r2SCAN (VASP, relaxed, arrangements: 3, test path: True) gives Ge hopping along Si¹⁺-O-Si⁴⁺ at a Si(110)/SiO2 interface, model D (across 11: Si-O-Si 130°) a formation energy with respect to the atom in crystalline silicon of 3.43 eV and a migration energy of 0.758 eV.